With r2SCAN+rVV10 with HSE06 band edges, we obtain for CuAlS₂ (110) (I4̄2d) on a ZnGeP₂ (110) (I4̄2d) substrate (remark: not checked against measurements) a valence offset (film less substrate) of -0.74 eV and a conduction offset (film less substrate) of 0.53 eV.